r²SCAN run on La4PtSe3 [Cmmm, orthorhombic], uniaxial [010] strain of -1% finished: average DOS within approximately ±0.2 eV of the Fermi level = 0.704 states/eV per atom, energy relative to the unstrained structure = 0.977 meV/atom, longitudinal stress in uniaxial tension (+) or compression (−) = -1.057 GPa
LAK run on hexagonal WC, uniaxial [11-20] strain of +1.5% finished: average DOS within approximately ±0.2 eV of the Fermi level = 0.120 states/eV per atom